Simulation summary

Q: What does rev-vdW-DF2 give for GeS<sub>6</sub>Sn<sub>2</sub> [R-3, no. 148]?
A: The mean atomic volume is 21.9 Å³/atom.

Q: What does r2SCAN+D3(BJ) give for RhSeSO8 [Cm] (at 4 GPa)?
A: The maximum site-projected spin moment is 0.569 μB.

Q: What does HSE12s+SOC give for HfPt<sub>2</sub>Se<sub>5</sub>Te [P3m1, no. 156] (+1.5% (0001) biaxial strain, out-of-plane dimension fixed)?
A: The calculated energy band gap is 0.00 eV.

Task: estimate the PBEsol result for D019 Ir<sub>3</sub>W [P6<sub>3</sub>/mmc, no. 194] ((11-20) biaxial strain, ε = -0.8%).
Answer: mean density of states in a window of roughly ±0.2 eV centred on E<sub>F</sub> 0.516 states/eV per atom, strain energy per atom 4.617 meV per atom and half-trace of the in-plane stress tensor (compression negative) -6.545 GPa

Q: What does PET-MAD-S 1.6 (machine-learned potential) give for Cu<sub>5</sub>Ta [P-62m, no. 189] ([0001] axis strained uniaxially by +3%)?
A: The mean atomic volume is 12.9 Å³/atom.

Q: What does HSE06 give for Nb<sub>7</sub>Ni [R-3m, no. 166] ([11-20] axis strained uniaxially by -1%)?
A: The mean atomic volume is 16.9 Å³/atom.

Task: estimate the r2SCAN result for GeSi<sub>5</sub> [P-3m1, no. 164] ([0001] axis strained uniaxially by +2%).
Answer: average strain perpendicular to the loading direction -0.298 %

Q: What does SevenNet-0 (machine-learned potential) give for Al6As3Sb2Bi [C2/m]?
A: The mean atomic volume is 21.6 Å³/atom.

Task: estimate the HSE06 result for HfLu<sub>2</sub>O<sub>6</sub>Sr [R-3, no. 148].
Answer: bulk modulus K 122 GPa

Q: What does PBE+U give for Cs<sub>2</sub>Ge<sub>2</sub>NiO<sub>6</sub> [C222<sub>1</sub>, no. 20]?
A: The lattice constant a is 6.988 angstrom, the b-axis lattice constant is 10.29 angstrom and the c-axis length is 11.15 angstrom.

Task: estimate the MACE-MPA-0 (machine-learned potential) result for Mg<sub>2</sub>O<sub>6</sub>SiZr [R3, no. 146].
Answer: mean atomic volume 10.4 Å³/atom

Q: What does LAK give for C<sub>5</sub>H<sub>13</sub>Cl<sub>3</sub>N<sub>2</sub>Zn [P2<sub>1</sub>, no. 4]?
A: The electron band mass is 1.08 m_0.